In₁₂P₁₀S₃ [Cc] was studied in a photovoltaic cell's simulation (drift-diffusion, with HSE06's gap and AMSET on r2SCAN's bands), where its cell efficiency under the lamp equals 23.0 %, its fill factor under the lamp equals 75 %, its short-circuit current per watt under the lamp equals 453 mA/W and its open-circuit voltage under the lamp equals 0.67 V.